According to r2SCAN+rVV10, Li2CsTeI (I4mm, tetragonal) has a conduction-band density-of-states effective mass of 0.44 mₑ, an effective density of states in the conduction band at room temperature of 7.2e+18 cm⁻³, an E_CB2 − E_CB1 of 0.52 eV, an effective mass (holes) of 1.6 mₑ, a m*_DOS,h of 8.0 mₑ and a NV (300 K) of 5.6e+20 cm⁻³.
At the r2SCAN+rVV10 level, PbLi2GeCl6 (R3, rhombohedral) shows a computed electronic band gap of 4.06 eV.